Calculated properties

* BaSr2Bi2 in P-3m1, no. 164: HSE theoretical minimum direct band gap 1.35 eV
* VO2 in Pca21, no. 29: r2SCAN+U density ρ 4.69 g/cm³, energy above the convex hull of competing phases -15 meV/atom; vs experimental value: VO2 (P21/c): density = 4.65 g/cm³